Calculated properties

Crystal  Space group  Method  SOC-corrected r2SCAN band gap [eV]
LiSr2B5O10  P2_1/m, #11  r²SCAN+SOC  5.86